First-principles data

| crystal | theory | remark | adsorption free energy in the harmonic approximation at 200 °C and 10 Pa [eV] | adsorption free energy in the harmonic approximation at 300 °C and 10 Pa [eV] | adsorption free energy in the harmonic approximation at 400 °C and 10 Pa [eV] |
|---|---|---|---|---|---|
| AlCl adsorbed on Al-terminated D023-ZrAl3(110) | r2SCAN+rVV10//rev-vdW-DF2 | the same calculation in rev-vdW-DF2 missed its lab check on binding energies; some starts fell apart, so it may be short-lived | -1.18 | -0.95 | -0.73 |